Simulation summary

Q: What does r2SCAN give for an In atom (bonded to 5 O; 3.78 Å from the defect) at an O vacancy holding two H (charge +2; as one H on metal and a hydroxyl; the missing O was bonded to 1 In, 1 Ga and 2 Zn; nearest metals Ga at 1.8 Å, Zn at 2.1 Å, In at 2.3 Å, Zn at 2.5 Å and Zn at 3.3 Å) in a-InGaZnO4 model prepared by cooling at 270 K/ps (remark: not checked against measurements; a learned potential made the glass; without the cell's charged background, about 0.2 eV higher per unit of positive charge; with the core hole its sign may differ)?
A: The initial-state In 1s binding-energy shift (relative to its element's mean in the defect-free film) is 0.23 eV and the initial-state In 1s binding-energy shift (relative to the same atom without the defect) is -0.02 eV.